Simulation summary

Formula, Symmetry, System, Theory, Remark, Result
shorted FeCAP made of (001)-oriented Pca21 Hf0.5Zr0.5O2 and Mo(110) electrodes, -, "8 cation planes thick, ordered alloy, bcc Mo strained to fit the film, abrupt single-domain model, polarization counted from cubic fluorite, with 1/6 O removed for each outermost cation at its top interface, polarized toward the top interface", TASK on r2SCAN+rVV10 geometries, not checked against measurements, shift of the top interface's electron barrier from the stoichiometric interface's 0.11 eV
4H-carborundum, "P6_3mc, no. 186", "germanium–vacancy defect pair (Ge_Si–V_C), 4H polytype, charge +2, on the C site with 4 Si at 1.89 Å and the Si site with 4 C at 1.89 to 1.90 Å, atom: Si with 3 C at 1.85 Å, 2.0 Å from the defect", HSE06 ΔSCF on r2SCAN geometries, such values missed their lab check; the frozen core may make Si's shifts 10 to 20% too large, core-level Si 2p binding-energy shift (relative to the same site in the perfect crystal) 1.11 eV; core-level Si 2p binding-energy shift (relative to the mean over Si's sites in the perfect crystal) 1.13 eV
L10 PtZn, "P4/mmm, no. 123", after r2SCAN structural relaxation, PBEsol + Boltzmann transport with a constant mean free path, not checked against measurements, "transverse orbital magnetoresistance Δρ/ρ (averaged over three axes, with field times mean free path at 100 T nm) 0.36 %; transverse orbital magnetoresistance Δρ/ρ (averaged over three axes, with field times mean free path at 1000 T nm) 17 %; longitudinal orbital magnetoresistance Δρ/ρ (averaged over three axes, with field times mean free path at 100 T nm) 0.077 %; longitudinal orbital magnetoresistance Δρ/ρ (averaged over three axes, with field times mean free path at 1000 T nm) 1.7 %"
F adsorbed on free-standing monolayer 1T-HfS2, -, -, rev-vdW-DF2, depends on the cell's size; not checked against measurements, binding energy of the free neutral atom to the sheet (positive if bound) 2.99 eV
InGaZnO4 (amorphous), -, "O atom (neighbours Zn at 2.02 Å (which has 3 O), Zn at 2.03 Å (4 O), In at 2.16 Å (6 O), In at 2.17 Å (6 O); 2.52 Å from the defect) at an O vacancy (charge 0; the missing O was bonded to 1 Ga and 2 Zn; nearest metals Ga at 1.5 Å, Zn at 1.5 Å, Zn at 2.2 Å, Ga at 3.2 Å and Ga at 3.6 Å), smeared by 1 eV, energy axis anchored to the peak position measured for ZnO", LAK with a full core hole on r2SCAN geometries, such values missed their lab check; a learned potential made the glass, onset of the O K-edge absorption (where the cross-section reaches 0.25 Mb) 531.55 eV; centroid of the O K-edge absorption (over 528 to 548 eV) 538.54 eV; peak energy of the O K-edge absorption (1st of 2 peaks) 533.1 eV; peak energy of the O K-edge absorption (2nd of 2 peaks) 538.6 eV
freestanding (001)-oriented monoclinic ZrO2 (P21/c) thin film with a thickness of 6 cation layers, -, each face with 2 extra O in peroxide form per 27 Å² surface cell, r2SCAN+rVV10, not checked against measurements, surface stress along the cell's 5.13 Å edge (positive if tensile) -0.86 N/m; surface stress perpendicular to the cell's 5.13 Å edge (positive if tensile) 2.69 N/m; magnitude of the shear surface stress along the cell's 5.13 Å edge 2.28 N/m
the first transition state in the aqueous cleavage of the Si-N bond of SiF3-NHSiH3 (a cluster model of silicon nitride) by H3PO4, -, "3 further explicit waters, etchant at 1 mol/L, associative path; at this point: Si-O forms", ωB97M-V/SMD//B3LYP-D4, -, Si-N Wiberg bond order (bond to the leaving group) 0.85; intrinsic atomic orbital charge on the central Si 2.01 e; intrinsic atomic orbital charge on the leaving N -1.20 e; Si-O Wiberg bond order (forming bond) 0.20
"thermal ALD of Ru on Ru(10-15) from Ru(acac)2(CO)2, then SiH4", -, "doses: 10 Pa for 2 s then 100 Pa for 10 s, with 5 s purges, acac: acetylacetonate", a mean-field microkinetic model on r2SCAN+rVV10//rev-vdW-DF2 (worse than guessing on published processes), "this model missed its lab check; every site acts as a step edge in the model; the precursor already loosens a ligand as it lands; the model has no sink for the precursor's carbon, so any that stays limits growth; saturation is unsure, as dense layers rebuild the surface; no growth of Ru, with solid Ru2Si3 favoured; that may be false, as this functional puts deposition too far uphill", net Ru growth per cycle (200 °C) 0.00 atoms/nm²; net Ru growth per cycle (300 °C) 0.00 atoms/nm²; net Ru growth per cycle (400 °C) 0.00 atoms/nm²
O at an interstitial site in amorphous In-Ga-Zn oxide (In:Ga:Zn = 3:1:2 at. ratio), -, "at a site where it rests at charge 0 as a peroxide ion, with O bonded to Zn at 2.02 Å, and O bonded to Zn at 1.93 Å, Ga at 1.98 Å, In at 2.39 Å", HSE06 hybrid DFT, "a learned potential made the glass; not checked against measurements, and a related check on crystals missed; a single hole may be bound too weakly; one site in one model", effective correlation energy U -0.41 eV
chlorine-functionalized SiO2(101) in the α-cristobalite phase with 4.9 Cl per nm², -, "aniline adsorbed, lateral cell area 1.63 nm², under 10 Pa of gas", transition-state theory on r2SCAN+rVV10, not checked against measurements, "log10 of the equilibrium fractional coverage by the intact molecule, ignoring reactions (250 °C) -8.9"
the gas-phase dissociative ionization e⁻ + SiH(NH2)3 → SiH(NH2)2⁺ + NH2 + 2 e⁻, -, -, ωB97M-V//ωB97X-D3(BJ), not checked against measurements, thermochemical threshold energy at 0 K 10.52 eV
uncovered monoclinic HfO2 (-111), -, "reaction Hf* + SiBr4(g) → [1 Si in Hf's place]* + HfBr4(g) at a top Hf atom (originally bonded to 6 O), 1.31 nm² surface cell", ωB97M-V//r2SCAN+rVV10, not checked against measurements, reaction energy of the conversion 1.05 eV
reaction Rh(cod)* → Rh(cyclo[CCH2CH2CHCHCH2CH2CH])* + H* on Rh(211), -, "cod: 1,5-cyclooctadiene", harmonic transition-state theory on rev-vdW-DF2, this method missed its lab check on barriers, "log10 of the forward rate constant in s⁻¹ (200 °C) 11.5; log10 of the forward rate constant in s⁻¹ (300 °C) 11.7; log10 of the forward rate constant in s⁻¹ (400 °C) 11.9; log10 of the backward rate constant in s⁻¹ (300 °C, per site at unit coverages) 9.1"
amorphous phase of In-Ga-Zn-O with 2:1:2 cation stoichiometry, -, "O atom (bonded to 1 In, 1 Ga and 1 Zn at 1.82 to 2.10 Å), quenched sample no. 1, free of defects", LAK on r2SCAN geometries, such values missed their lab check; a learned potential made the glass, quadrupole coupling C_Q of ¹⁷O 3.71 MHz
bare TiN(100), -, "reaction MoCl5 → MoCl4* + Cl* at a full inhibitor layer of butylphosphonic acid (bound by BuPO3H2 → PC4H10O3* + ½ H2; 5.6 per nm²), less one molecule per cell,, 1.78 nm² cell", rev-vdW-DF2//r2SCAN+rVV10, "not checked against measurements; an unconfirmed saddle; the adsorbed precursor is ionized, so this holds only at about one per cell", activation barrier (from the adsorbed state) 0.88 eV
Al3Ti thermal ALD (TiF4/purge/Al(N(CH3)2)3/purge/H2/purge) on the Al-terminated (110) surface of Al3Ti, -, "doses: 10 Pa for 2 s then 100 Pa for 10 s then 100 Pa for 10 s, with 5 s purges", a mean-field microkinetic model on optB88-vdW//rev-vdW-DF2 (worse than guessing on published processes), "this model missed its lab check; saturation is unsure, as dense layers rebuild the surface; self-limited growth, with solid TiC favoured; the outcome rests on a by-product's vapour pressure, which is very unsure", net Al growth per cycle (300 °C) 1.1 atoms/nm²; net Ti growth per cycle (300 °C) 0.53 atoms/nm²